DFT results

[DFT-r2SCAN] In8Sn in I4/mmm, (110) surface: work function = 4.0 eV
[DFT-r2SCAN] Pr3Mo2N6 in I4/mmm, (110) surface: surface energy = 1.2 J/m²